Nb2Cs5S4Cl9 (Immm, no. 71), oxygen atom occupying a chlorine lattice site (O_{Cl}), crystallographic site 8l, frac. coords. 0 0.25 0.13, growth regime where the defect forms most easily by r2SCAN+rVV10 with HSE06 band edges => ΔHf (EF = E_VBM + Eg/2) 1.45 eV
La3Si6N11 (P4bm, no. 100), (111) slab, top layer a half layer of N, then 2 La, from the bulk band edges by HSE06 => ionization energy 4.76 eV
HfMgN2 (I41/amd, no. 141), (101) slab, top layer MgN, then HfN by r2SCAN => isotropic surface stress f (tensile positive) -0.5 N/m
hcp elemental cadmium (P63/mmc, no. 194), (10-10) slab, top layer Cd, then Cd by r2SCAN => work function φ 4.07 eV [experiment: Cd (P63/mmc): work function 4.22 eV (relatively uncertain, contact potential difference)]